DFT results

| compound | symmetry | case | method | remark | result | experiment |
|---|---|---|---|---|---|---|
| Nb3Si5C8 | P3m1, trigonal | at 3 GPa | r²SCAN | - | mean atomic volume 12 Å^3/atom | - |
| W3Ni | Pm-3n, cubic | - | PET-OMat-S (machine-learned potential) | - | v_L (polycrystal) 5.026 km s⁻¹; transverse elastic wave velocity in the polycrystal 2.591 km s⁻¹; Debye temperature (elastic) 350.8 K | - |
| Co2PtCu8 | C2/m | - | TM | doubtful: it includes the strain energy of another functional's geometry | enthalpy of formation 0.1 eV/atom | - |
| C4H9NO4Se | Pc | at 1.5 GPa | rVV10 | - | hole effective mass m_h* harmonically averaged over directions 1.810 m_0 | - |
| SrCu | I4/mmm, tetragonal | - | vdW-DF-cx | - | enthalpy of formation 0.1 eV/atom | - |
| Y2Ru3Ag | R-3m, rhombohedral | - | BEEF-vdW | - | mean density of states in a window of roughly ±0.2 eV centred on E_F 1.202 states/eV per atom | - |
| SrMnHgGa2 | P4/mmm, tetragonal | - | WC | - | magnetic moment per atom 0.2 μB/atom | - |
| LuScRh2Te2 | P-4m2 | - | r²SCAN | - | enthalpy of formation -1.2 eV/atom | - |
| GeSbTe3 | P2_1/m, monoclinic | - | r²SCAN+rVV10 | - | shortest Ge–neighbor distance in the first coordination shell 2.763 Å; longest Ge–neighbour distance in the first coordination sphere 3.130 Å | - |
| BaPdPt2O6 | Cmmm, orthorhombic | on the lattice of SrPdPt2O6 | r²SCAN | doubtful: two programs disagree under PBEsol | Poisson's ratio from the Hill-averaged bulk and shear moduli 0.407; v_L (polycrystal) 5.404 km s⁻¹ | - |
| PtCu5Co4 | P3m1, trigonal | - | MACE-MPA-0 (machine-learned potential) | - | mean atomic volume 12 Å^3/atom | - |
| MgSiCo2 | Fm-3m, cubic | - | PBEsol | - | enthalpy of formation -0.4 eV/atom | - |
| La6Sb3PSe2 | C2/m, monoclinic | on the lattice of La6As3PSe2 | HSE06 | - | theoretical band gap 0.0 eV | - |
| Mg3La3Pt2Li | P-62m, hexagonal | - | SCAN | - | mean density of states in a window of roughly ±0.2 eV centred on E_F 0.706 states/eV per atom | - |
| anorpiment (arsenic(III) sulfide) | P-1, triclinic | at 0.5 GPa | HSE06+D3(BJ) | - | theoretical smallest direct gap 2.849 eV; hole effective mass m_h* harmonically averaged over directions 1.205 m_0; median energy of optical transitions 6.032 eV | As2S3 (phase not stated) at ambient pressure: smallest direct gap 2.8 eV (single crystal, absorption) |
| Ga5P2AsSb2 | I-4m2, tetragonal | -3% biaxial strain in the (001) plane, other dimensions held | PBEsol | - | CBM effective mass 0.09 m_0 | - |
| Sn3Si2GeN8 | Cm, monoclinic | at 5 GPa | PBEsol | - | mean atomic volume 11 Å^3/atom | - |
| Ru2Ir3Co | Amm2 | - | PBEsol | - | enthalpy of formation 0.0 eV/atom | - |
| tetragonal tungsten(VI) oxide | P4/ncc, tetragonal | +3.6% uniaxial strain along [100] | optB88-vdW | - | CBM effective mass 0.23 m_0 | unstrained WO3 (P21/c): electron mass 0.9 m_e (298 K, approximate value) |
| Nb2MoGe2Si4 | C2 | at 6 GPa | LDA | - | mean density of states in a window of roughly ±0.2 eV centred on E_F 0.339 states/eV per atom | - |
| AsNO | I2_12_12_1, orthorhombic | - | HSE06 | - | theoretical density 3.857 g/cm3; average distance from each atom to its closest neighbor 1.729 Å; unit-cell edge length a 4.813 Å; length of lattice vector b 5.116 Å; c-axis length 7.340 Å; average distance from the As site to its 4 nearest neighbors 1.733 Å | - |
| Y2Pt2In | P4/mbm, tetragonal | - | HSE06 | - | mean atomic volume 22 Å^3/atom | - |
| C4H4TlI3N2 | P-1 | +0.75% uniaxial strain along [010] | HSE06+D3(BJ) | - | mean atomic volume 20 Å^3/atom | - |
| TaMoN2 | P-6m2 | - | PET-OMat-S (machine-learned potential) | without LO-TO splitting | ω_max(Γ) 607 1/cm | - |